We ran HSE06 with spin-orbit coupling where it matters, over all directions on Cd2GaF7 (C2/m) and found that its effective mass of electrons is 0.46 m0.

When a (210)-oriented surface of tetragonal Mo5Si3 (#140) is calculated with r2SCAN, the surface energy per unit area is 2.6 J/m^2.

When Ti3WN4 (#221) is calculated with Meep, on r2SCAN, the 365 nm extinction ratio as a wire-grid polarizer is 9.7 dB and the wire-grid transmission for the passed polarisation at 365 nm is 59 %.

When BiBO3 (#167) is calculated with r2SCAN, the mass density is 6.82 g/cm3 and the crystal binding energy relative to isolated atoms is 5.37 eV per atom.

We ran r2SCAN on Zr4BeB7 (#35) and found that its shear modulus is 224 GPa and its Young modulus is 505 GPa.

We ran r2SCAN on MgZr4N6 (#2) and found that its mass density is 5.55 g/cm3, its energy relative to the most stable decomposition products is 23 meV per atom and its crystal binding energy relative to isolated atoms is 6.55 eV per atom.

We ran HSEsol on thortveitite-type In2Ge2O7 (C2/m) and found that its ΔHf is -1.8 eV per atom.

When Pb2Cu3PdO7 (P2/m) is calculated with r2SCAN, the largest local moment is 0.56 μB, the volume magnetization μ0M is 0.00 T and the E(lowest non-FM order) − E(FM) is -58 meV per magnetic atom.